DFT results

With PBEsol+D3(BJ)-ATM, we obtain for Chevrel-phase UMo$_{6}$S$_{8}$ ((10-10)-plane biaxial strain: +3%) a total magnetic moment per atom of 0.13 μB/atom.

Calculations on C$_{9}$H$_{5}$N (P-1, no. 2) (at 2 GPa) with rVV10 yield an orientationally averaged effective hole mass (harmonic average) of 2.395 m_0.

With HSE06, we obtain for SnSb$_{2}$Te$_{4}$ (R-3m, no. 166) a calculated VBM–CBM gap of 0.50 eV.

With r2SCAN, we obtain for Cs2Sr2PAs (P4mm) a formation energy per atom of -0.96 eV atom⁻¹.